r²SCAN run on Si (space group Fd-3m, no. 227), ordered alloy with gallium at a site fraction x = 1/16 on the silicon sublattice, neutral Si15Ga cell of symmetry F-43m, in tension along [111], other stresses relaxed (remark: not checked against measurements; earlier instabilities weren't tested) finished: ideal tensile strength (first peak of the true stress) = 20.8 GPa, engineering tensile strain at the peak stress = 20 %, change in the ideal tensile strength from the pure host's = -2.6 %
RPBE run on fcc Cu bicrystal with substitutional Sb at its Σ5 (210)[001] symmetric tilt boundary, one Sb atom per 0.14 nm² of boundary, pulled along its normal at 0 K with the lateral lattice held, 30-site bicrystal 3.6 Å across at its narrowest with boundaries 12 Å apart (remark: not checked against measurements; usually a few % past an instability) finished: ideal tensile strength (the highest normal stress) = 11.1 GPa
PBEsol run on Ge (space group Fd-3m, no. 227), ordered alloy with boron at a site fraction x = 1/16 on the germanium sublattice, neutral Ge15B cell of symmetry F-43m, in tension along [111], other stresses relaxed (remark: not checked against measurements; earlier instabilities weren't tested) finished: ideal tensile strength (first peak of the true stress) = 14.0 GPa, engineering tensile strain at the peak stress = 16.1 %, change in the ideal tensile strength from the pure host's = 3.2 %
RPBE run on Σ = 3 (111) symmetric tilt boundary about [1-10] in bcc molybdenum decorated with interstitial boron, one B atom per 0.17 nm² of boundary, pulled along its normal at 0 K with the lateral lattice held, 30-site bicrystal 4.5 Å across at its narrowest with boundaries 14 Å apart (remark: not checked against measurements; usually a few % past an instability) finished: ideal tensile strength (the highest normal stress) = 29.9 GPa
RPBE run on lithium tantalum oxide LiTaO₃ (space group R3c, no. 161), LiNbO3-type structure, in tension along [0001], other stresses relaxed (remark: the same calculation in r2SCAN missed its lab check; in r2SCAN an instability sets in before the peak) finished: ideal tensile strength (first peak of the true stress) = 22.2 GPa
RPBE run on indium phosphide InP (space group F-43m, no. 216), ordered alloy with scandium at a site fraction x = 1/8 on the indium sublattice, neutral In7ScP8 cell of symmetry F-43m, in tension along [111], other stresses relaxed (remark: not checked against measurements; earlier instabilities weren't tested) finished: ideal tensile strength (first peak of the true stress) = 9.12 GPa, engineering tensile strain at the peak stress = 15 %, change in the ideal tensile strength from the pure host's = -1.9 %
r²SCAN run on Ga2O3 (space group C2/m), β-gallia-type structure, axes b < c < a, β = 104°, in tension along [001], other stresses relaxed (remark: this method missed its lab check; the functionals may not fail in the same way) finished: ideal tensile strength (first peak of the true stress) = 15.0 GPa, ratio of the ideal strength to the Young's modulus = 0.060
RPBE run on W (space group Im-3m, no. 229), under a constant hydrostatic pressure of 4 GPa, in tension along [111], other stresses relaxed, stress and strain counted from the hydrostatic state (remark: not checked against measurements) finished: ideal tensile strength (first peak of the true stress) = 40.4 GPa, engineering tensile strain at the peak stress = 25 %
r²SCAN run on aluminum nitride AlN (space group P6₃mc, no. 186), ordered alloy with antimony at a site fraction x = 1/8 on the nitrogen sublattice, wurtzite structure, neutral Al8N7Sb cell of symmetry P3m1, in tension along [0001], other stresses relaxed (remark: not checked against measurements; earlier instabilities weren't tested; the crystal gives way abruptly) finished: ideal tensile strength (first peak of the true stress) = 22.2 GPa, engineering tensile strain at the peak stress = 10 %
r²SCAN run on Σ5 (210)[001] symmetric tilt grain boundary in fcc Al, pulled along its normal at 0 K with the lateral lattice held, 32-site bicrystal 4.0 Å across at its narrowest with boundaries 15 Å apart, 450 eV cutoff (remark: not checked against measurements; usually a few % past an instability) finished: ideal tensile strength (the highest normal stress) = 10.8 GPa
r²SCAN run on BAs (space group F-43m, no. 216), in tension along [110], other stresses relaxed (remark: this method missed its lab check) finished: ideal tensile strength (first peak of the true stress) = 33.5 GPa, ratio of the ideal strength to the Young's modulus = 0.105
PBEsol run on gallium arsenide GaAs (space group F-43m, no. 216), under a constant hydrostatic pressure of 4 GPa, in tension along [100], other stresses relaxed, stress and strain counted from the hydrostatic state (remark: not checked against measurements) finished: ideal tensile strength (first peak of the true stress) = 20.2 GPa, engineering tensile strain at the peak stress = 27.5 %
PBEsol run on tantalum nitride TaN (space group Fm-3m, no. 225), in tension along [111], other stresses relaxed (remark: the same calculation in r2SCAN missed its lab check; in r2SCAN the structure is unstable, or nearly so, even before it's strained; another distortion may set in much earlier; earlier instabilities weren't tested) finished: ideal tensile strength (first peak of the true stress) = 104.7 GPa
RPBE run on Ru (space group P6₃/mmc, no. 194), under a constant hydrostatic tension of 2 GPa, in tension along [0001], other stresses relaxed, stress and strain counted from the hydrostatic state (remark: not checked against measurements; in r2SCAN an instability sets in before the peak) finished: ideal tensile strength (first peak of the true stress) = 45.3 GPa, engineering tensile strain at the peak stress = 17.5 %
PBEsol run on GaN (space group P63mc), wurtzite structure, in tension along [10-10], other stresses relaxed (remark: the same calculation in r2SCAN missed its lab check) finished: ideal tensile strength (first peak of the true stress) = 38.4 GPa
RPBE run on niobium nitride NbN (space group Fm-3m, no. 225), in tension along [111], other stresses relaxed (remark: the same calculation in r2SCAN missed its lab check; in r2SCAN the structure is unstable, or nearly so, even before it's strained; another distortion may set in much earlier; earlier instabilities weren't tested) finished: ideal tensile strength (first peak of the true stress) = 89.5 GPa
PBEsol run on Rh (space group Fm-3m, no. 225), under a constant hydrostatic tension of 2 GPa, in tension along [100], other stresses relaxed, stress and strain counted from the hydrostatic state (remark: not checked against measurements; in r2SCAN an instability sets in before the peak) finished: ideal tensile strength (first peak of the true stress) = 38.7 GPa, engineering tensile strain at the peak stress = 30 %
RPBE run on Ir (space group Fm-3m, no. 225), in tension along [221], other stresses relaxed (remark: the same calculation in r2SCAN missed its lab check; in r2SCAN an instability sets in before the peak) finished: ideal tensile strength (first peak of the true stress) = 31.2 GPa